Calculated properties

[PBEsol] La2LuSn2 in Immm, No. 71: bulk modulus B = 58 GPa
[r2SCAN] Ta4Os2NiPdSn4 in I-4, No. 82, under biaxial strain of +1.5% in the (001) plane: calculated direct gap Eg,dir = 0.963 eV